Q: What does PBE give for TiSi3O8 (C2/m) (+2.25% biaxial strain in the (010) plane)?
A: The longest Ti bond length in the first coordination shell is 2.037 Å and the lattice strain Δd/d0 of the (010) planes is -1.214 %.

Q: What does PBE give for Ba3Ti2SnO9 (Amm2) (uniaxial [001] strain of +0.8%)?
A: The longest Ti bond length in the first coordination shell is 2.177 Å and the average lateral strain is -0.106 %.

Q: What does r2SCAN give for TiTaGeSi3 (C222) (-4.5% (010) biaxial strain)?
A: The longest Ti bond length in the first coordination shell is 3.208 Å and the lattice strain Δd/d0 of the (010) planes is 2.217 %.

Task: estimate the r2SCAN result for TiV2NbO8 (Cmmm) (-1.2% biaxial strain in the (100) plane).
Answer: longest Ti bond length in the first coordination shell 1.957 Å and lattice strain Δd/d0 of the (100) planes 0.398 %

Task: estimate the PBEsol result for Ba2TiPbO6 (Amm2).
Answer: longest Ti bond length in the first coordination shell 1.918 Å

Q: What does PBE give for HfZrTiN3 (Imm2) (-0.8% biaxial strain in the (001) plane)?
A: The longest Ti bond length in the first coordination shell is 2.223 Å and the lattice strain Δd/d0 of the (001) planes is 0.590 %.

Q: What does PBEsol give for ordered Zr1.5Ti0.5N (Pm) (+1.2% (010) biaxial strain)?
A: The longest Ti bond length in the first coordination shell is 2.130 Å and the lattice strain Δd/d0 of the (010) planes is -0.639 %.

Q: What does PBE give for W2TiVO8 (Pmmm) (+1.5% (001) biaxial strain) (remark: doubtful)?
A: The longest Ti bond length in the first coordination shell is 2.007 Å and the lattice strain Δd/d0 of the (001) planes is -0.609 %.

Task: estimate the PBEsol result for Pb2HfTiO6 (Pmm2).
Answer: longest Ti bond length in the first coordination shell 2.034 Å

Q: What does PBEsol give for ordered Hf0.5Ti0.5Si2 (Amm2) (uniaxial [001] strain of +1%)?
A: The longest Ti bond length in the first coordination shell is 2.781 Å and the average lateral strain is -0.200 %.

Q: What does PBE give for Ti5SnN6 (C2/m) (+3% biaxial strain in the (001) plane)?
A: The longest Ti bond length in the first coordination shell is 2.334 Å and the lattice strain Δd/d0 of the (001) planes is -2.108 %.

Task: estimate the r2SCAN result for HfTi2V3N6 (C2/m) (uniaxial [001] strain of +1%).
Answer: longest Ti bond length in the first coordination shell 2.181 Å and average lateral strain -0.182 %